Calculated properties

At the PBE level, fluorite-type SrF2(111) surface (slab thickness = 16.9 Å) shows an electron affinity of 1.35 eV.